Computed values

reaction Hf(N(CH3)2)(NH)* + H* → Hf(NH)* + HN(CH3)2* on Hf/N-terminated HfN(100)
functional: rev-vdW-DF2
remark: the program warned about an electronic state; the saddle is only one stage's, and another may be higher; DFT didn't follow the whole path
r(Hf···N) of the scissile bond in the transition structure: 3.34 Å
d(N–H) at the transition state for the incipient bond: 1.04 Å
magnitude of the imaginary vibrational wavenumber at the saddle point, slab kept rigid: 65 1/cm
net QTAIM charge on the adsorbate in the transition state: -0.26 e
zero-point energy contribution to the forward activation barrier: 0.12 eV